Calculations on holes in BaSnSi3O9 [P-6c2] with HSE06 + SOC yield a (S²σ/τ)_max at T = 300 K of 11 ×10¹⁰ W/(m K² s), a (S²σ/τ)_max at T = 600 K of 19 ×10¹⁰ W/(m K² s) and a (S²σ/τ)_max at T = 900 K of 21 ×10¹⁰ W/(m K² s).
With r²SCAN, we obtain for RuAsP [P2/m] (at 600 K) a Λ_median of heat-carrying phonons of 29 nm, a median group velocity v_g of the heat carriers of 3.4 km/s and a median relaxation time of heat-carrying phonons of 8.0 ps.
With r²SCAN, we obtain for BaYAgO3 [P21/m] (at 300 K) a κ_L along a in a single 100 nm grain of 1.9 W/(m·K), a b-axis lattice thermal conductivity of a single 100 nm grain of 2.8 W/(m·K) and a phonon thermal conductivity in the c direction inside one 100 nm grain of 2.0 W/(m·K).
With r²SCAN, we obtain for CuZnF4 [C2/c] a c_V(298 K) of 0.622 J/(g K).
Calculations on MnVF4 [Cmmm] (at 300 K) with r2SCAN+U yield a median v_g (heat carriers, lowest-κ direction) of 2.2 km/s and a median τ of heat-carrying phonons along the direction of lowest κ of 5.6 ps.
Calculations on NaGe3P3 [Pmc21] with HSE06 yield an electronic part of the relative permittivity (ε_el) of 8.13, a refr. index of 2.85, a n_max − n_min of 0.576, an electronic zero-frequency reflectivity R(0) of 0.231 and an electronic polarizability of 26.8 Å³ per formula unit.
Calculations on Zn3MoN4 [Pmn21] with r²SCAN (remark: signs depend on the cell's orientation) yield a piezoelectric charge constant (d15) of 2.1 pC/N, a piezoelectric charge constant (d24) of 5.1 pC/N, a piezoelectric charge constant (d31) of 2.2 pC/N, a piezoelectric charge constant (d32) of 1.5 pC/N and a piezoelectric charge constant (d33) of -3.8 pC/N.
Calculations on Ca2LaNbO6 [R3] with r²SCAN yield a 11 component of the elastic stiffness tensor in Voigt notation of 222 GPa, a 12 component of the elastic stiffness tensor in Voigt notation of 111 GPa, a 13 component of the elastic stiffness tensor in Voigt notation of 79.4 GPa, a 33 component of the elastic stiffness tensor in Voigt notation of 152 GPa, a 44 component of the elastic stiffness tensor in Voigt notation of 47.7 GPa and a 14 component of the elastic stiffness tensor in Voigt notation of 6.0 GPa.
Calculations on LiSr2Ge3 [Fmmm] with HSE06 + SOC yield a σ/τ (undoped, 300 K) of 47 ×10¹⁸ per Ω m s, a σ/τ (undoped, 600 K) of 48 ×10¹⁸ per Ω m s and a σ/τ (undoped, 900 K) of 50 ×10¹⁸ per Ω m s.
Calculations on hole carriers in InTiF5 [Immm] with HSE06 + SOC yield a Seebeck coefficient (1e+18 cm⁻³ doping, 600 K) of 668 μV K⁻¹, a Seebeck coefficient (1e+19 cm⁻³ doping, 600 K) of 470 μV K⁻¹, a Seebeck coefficient (1e+20 cm⁻³ doping, 600 K) of 276 μV K⁻¹ and a Seebeck coefficient (1e+21 cm⁻³ doping, 600 K) of 104 μV K⁻¹.
Calculations on K7Ta(SO4)6 [R-3] with r²SCAN yield a frequency of the most intense Raman mode of 1111 cm⁻¹, a percentage of the total Raman spectral area in the strongest line of 34, a scattering efficiency of the strongest Raman-active phonon of 92 ×10⁻⁹ per cm per sr, a Raman efficiency (total) of 270 ×10⁻⁹ per cm per sr and a mean ε_∞ of 2.33.
With r²SCAN, we obtain for LiSrBO3 [P21/c] (at 300 K) a κ_L along a in a single 100 nm grain of 1.9 W/(m·K), a b-axis lattice thermal conductivity of a single 100 nm grain of 2.7 W/(m·K) and a phonon thermal conductivity in the c direction inside one 100 nm grain of 2.1 W/(m·K).
Calculations on Fe3Ni2 [P4/mmm] with r²SCAN yield a frequency-pressure slope of the highest phonon mode of 3.2 cm-1/GPa, a mode Grüneisen parameter γ(ω_max) of 1.95, a minimum phonon Gruneisen parameter with a low-frequency cutoff of 50 cm-1 of 1.55 and a modulus of volume elasticity of 187 GPa. Experimentally, Fe0.60Ni0.40 (alloy, Fm-3m) has a bulk modulus of 129 GPa (paramagnetic-state modulus).
With r2SCAN+U, we obtain for Lu2Mn2O7 [Fd-3m] a mean Lu on-site force constant of 215 N/m, a mean Mn on-site force constant of 432 N/m and a mean O on-site force constant of 226 N/m.
With r2SCAN+U and HSE06, we obtain for Na2MnGeO4 [Pc] a frequency of the strongest IR mode of 704 cm⁻¹, an integrated molar absorption coefficient of the strongest IR band of 532 km/mol, a sum of infrared (IR) band intensities of 3399 km/mol and a wavenumber of the highest-lying longitudinal polar phonon of 792 cm⁻¹.
With r2SCAN+rVV10 and r2SCAN, we obtain for Mo2TeSe3 [P-6m2] a frequency of the strongest IR mode of 242 cm⁻¹, an integrated molar absorption coefficient of the strongest IR band of 148 km/mol, a sum of infrared (IR) band intensities of 293 km/mol and a wavenumber of the highest-lying longitudinal polar phonon of 349 cm⁻¹.
With r²SCAN, we obtain for Na2PtS2 [Cmc21] (remark: signs depend on the cell's orientation) an electronic part of the linear electro-optic coefficient r51 of -2.18 pm/V, an electronic part of the linear electro-optic coefficient r33 of -1.21 pm/V, an electronic part of the linear electro-optic coefficient r23 of -0.06 pm/V, an electronic part of the linear electro-optic coefficient r13 of -1.26 pm/V and an electronic part of the linear electro-optic coefficient r42 of -0.05 pm/V.
With r2SCAN + SOC, we obtain for hole carriers in vanadium nitride (VN) [I41md] (remark: The undoped crystal's own electrons and holes change the coefficient by 10 μV/K or more up to 10¹⁹ per cm³ at 300 K, up to 10²⁰ at 600 K and up to 10²⁰ at 900 K, and the second set's often at heavier doping and lower temperature too. Those values hang on the gap, and on giving electrons and holes the same relaxation time. r2SCAN usually makes a gap too narrow. HSE06 gives these bands a gap of 0.34 eV) a Seebeck coefficient (1e+18 cm⁻³ doping, 600 K) of 48 μV K⁻¹, a Seebeck coefficient (1e+19 cm⁻³ doping, 600 K) of 66 μV K⁻¹, a Seebeck coefficient (1e+20 cm⁻³ doping, 600 K) of 122 μV K⁻¹ and a Seebeck coefficient (1e+21 cm⁻³ doping, 600 K) of 69 μV K⁻¹.
Calculations on conduction electrons in Bi2O2(SeO4) [Ccce] with HSE06 + SOC yield a Seebeck coefficient (1e+18 cm⁻³ doping, 900 K) of -580 μV K⁻¹, a Seebeck coefficient (1e+19 cm⁻³ doping, 900 K) of -382 μV K⁻¹, a Seebeck coefficient (1e+20 cm⁻³ doping, 900 K) of -195 μV K⁻¹ and a Seebeck coefficient (1e+21 cm⁻³ doping, 900 K) of -52 μV K⁻¹.
With HSE06 + SOC, we obtain for ZrNb3O6 [R-3] an intrinsic Seebeck coefficient at 900 K of 266 μV K⁻¹.
With r2SCAN + SOC, we obtain for hole carriers in Lu3TaO7 [C2221] a Seebeck coefficient (1e+18 cm⁻³ doping, 900 K) of 791 μV K⁻¹, a Seebeck coefficient (1e+19 cm⁻³ doping, 900 K) of 592 μV K⁻¹, a Seebeck coefficient (1e+20 cm⁻³ doping, 900 K) of 395 μV K⁻¹ and a Seebeck coefficient (1e+21 cm⁻³ doping, 900 K) of 204 μV K⁻¹.
Calculations on Mg2SiO4 [Fd-3m] (at 300 K) with r²SCAN yield a third-order anharmonic force in classically sampled thermal configurations as a percent of the harmonic force of 13, a 100 × τ_4ph⁻¹/τ_total⁻¹ for heat-carrying modes of 4 and a coherences' conductivity κ_C as a percentage of total lattice thermal conductivity of 2.
Calculations on yttrium sesquichloride (Y2Cl3) [C2/m] with r2SCAN + SOC (remark: The undoped crystal's own electrons and holes change the coefficient by 10 μV/K or more up to 10¹⁸ per cm³ at 600 K and up to 10²⁰ at 900 K, and the second set's often at heavier doping and lower temperature too. Those values, of which some even have their sign reversed, hang on the gap, and on giving electrons and holes the same relaxation time. r2SCAN usually makes a gap too narrow. HSE06 gives these bands a gap of 1.22 eV) yield an intrinsic conductivity normalised by the scattering time τ along the axis of highest σ at 600 K of 0.0056 ×10¹⁸ per Ω m s, an intrinsic conductivity normalised by the scattering time τ along the axis of highest σ at 900 K of 0.14 ×10¹⁸ per Ω m s, an undoped conductivity-to-relaxation-time ratio in the second most conductive principal direction at 600 K of 0.0030 ×10¹⁸ per Ω m s, an undoped conductivity-to-relaxation-time ratio in the second most conductive principal direction at 900 K of 0.057 ×10¹⁸ per Ω m s, an undoped conductivity-to-relaxation-time ratio in the third most conductive principal direction at 600 K of 0.0017 ×10¹⁸ per Ω m s and an undoped conductivity-to-relaxation-time ratio in the third most conductive principal direction at 900 K of 0.033 ×10¹⁸ per Ω m s.
Calculations on ZnC2S2O6F6 [R-3] with r2SCAN+rVV10 yield a vibrational free energy F_vib at T = 50 K of 96 meV per atom, a vibrational free energy F_vib at T = 100 K of 93 meV per atom, a vibrational free energy F_vib at T = 200 K of 83 meV per atom, a vibrational free energy F_vib at T = 298 K of 65 meV per atom, a vibrational free energy F_vib at T = 600 K of -18 meV per atom and a vibrational free energy F_vib at T = 1000 K of -178 meV per atom.